Ti3CrC (C2); DFT (r2SCAN); largest atomic magnetic moment: 2.56 μ_B; magnetization: 0.00 T; modulus of the electron spin polarization P(E_F): 0.00 %
Dy2Pd3Sb4 (P4mm), spin-unpolarized; r2SCAN+rVV10; formation energy from the elements: -0.79 eV per atom